First-principles data

We ran LAK on r2SCAN geometries on a Ga atom (bonded to 4 O; 3.57 Å from the defect) at an O vacancy holding one H (charge +1; as H on metal; the missing O was bonded to 2 In and 2 Zn; nearest metals Zn at 2.0 Å, Zn at 2.0 Å, In at 2.1 Å, Zn at 3.2 Å and Ga at 3.3 Å) in a-InGaZnO4 (cooling rate 270 K/ps) (remark: such values missed their lab check; a learned potential made the glass; includes a lasting rearrangement of the glass) and found that its ⁷¹Ga quadrupolar coupling constant C_Q is 12.0 MHz.